DFT results

| formula | symmetry | case | method | remark | lowest eigenvalue of the saddle-point elastic dipole tensor relative to the orientation-averaged ground state (positive for lattice expansion) [eV] | middle eigenvalue of ΔP = P_saddle − ⟨P_ground state⟩, with ⟨ ⟩ the average over orientations (positive for lattice expansion) [eV] | largest eigenvalue of ΔP_ij = P_ij(saddle) − ⟨P_ij(ground state)⟩ averaged over orientations (positive for lattice expansion) [eV] |
|---|---|---|---|---|---|---|---|
| monoclinic HfO2 | P21/c | Sn migration by the vacancy mechanism, path: the lowest for long-range travel along one line, on Hf's site, paired with a vacancy of Hf, charge -4 | r2SCAN meta-GGA | a rival form or path lies close; not checked against measurements | -12.1 | -1.3 | 15.9 |
| 3C-SiC | - | interstitial nitrogen (Nᵢ) diffusion, path: the lowest for long-range travel, charge +1 | r2SCAN meta-GGA | a change of spin could lower the barrier; not checked against measurements | -12.0 | -3.7 | 9.6 |
| α-Al₂O₃ | - | interstitial calcium (Caᵢ) diffusion, path: the lowest for long-range travel, charge +2 | r2SCAN meta-GGA | not checked against measurements | -11.0 | -1.5 | 43.5 |
| rock-salt TiN | - | interstitial fluorine (Fᵢ) diffusion, path: the lowest for long-range travel | DFT (PBEsol) | not checked against measurements | -17.9 | 10.6 | 19.4 |
| diamond (C) | - | diffusion of carbon-site arsenic via carbon vacancies, path: the lowest for long-range travel, charge -1 | HSE06 hybrid DFT | depends on the cell's size; a rival form or path lies close; the same calculation in r2SCAN missed its lab check | -24.3 | 24.5 | 46.9 |
| bixbyite In2O3 | Ia-3 | N migration by the vacancy mechanism, path: the lowest for long-range travel, on O's site, paired with a vacancy of O, charge +1 | DFT (PBEsol) | a rival form or path lies close; not checked against measurements | 0.9 | 3.5 | 7.3 |
| 2H-AlN | - | interstitial sodium (Naᵢ) diffusion, path: the lowest for long-range travel within one plane, charge +1 | r2SCAN meta-GGA | depends on the cell's size; not checked against measurements | -0.8 | -0.6 | 16.1 |
| diamond cubic Si | - | interstitial palladium (Pdᵢ) diffusion, path: the lowest for long-range travel, charge 0 | DFT (PBEsol) | the same calculation in r2SCAN missed its lab check | 1.4 | 3.8 | 3.8 |
| hexagonal La₂O₃ | - | diffusion of lanthanum-site titanium via lanthanum vacancies, path: the lowest for long-range travel within one plane, charge -2 | DFT (PBEsol) | not checked against measurements | 5.3 | 8.8 | 21.6 |
| HfSiO4 | I41/amd | B migration by the interstitial mechanism, path: the lowest for long-range travel along one line, charge +3 | HSE06 hybrid DFT | not checked against measurements | -6.5 | 5.1 | 8.1 |
| m-ZrO₂ | - | interstitial gallium (Gaᵢ) diffusion, path: the lowest for long-range travel within one plane, charge +3 | r2SCAN meta-GGA | a rival form or path lies close; not checked against measurements | -8.8 | 15.0 | 19.7 |
| beta-Ga₂O₃ | - | interstitial calcium (Caᵢ) diffusion, path: the lowest for long-range travel along one line, charge +2 | r2SCAN meta-GGA | a rival form or path lies close; not checked against measurements | -8.4 | 3.5 | 15.2 |
| theta-TaN | P6̄m2 | diffusion of tantalum-site magnesium via tantalum vacancies, path: the lowest for long-range travel within one plane | RPBE | not checked against measurements | -3.1 | -2.5 | 5.8 |
| wurtzite GaN | P6₃mc | diffusion of nitrogen-site phosphorus via nitrogen vacancies, path: the lowest for long-range travel, charge +1 | r2SCAN meta-GGA | a rival form or path lies close; a doubtful electronic state; not checked against measurements | -3.6 | -0.1 | 13.6 |
| HfZrO₄ | Pc | interstitial zinc (Znᵢ) diffusion, an ordered alloy, path: the lowest for long-range travel along one line, charge 0 | HSE06 hybrid DFT | a rival form or path lies close; not checked against measurements | 0.0 | 3.8 | 12.9 |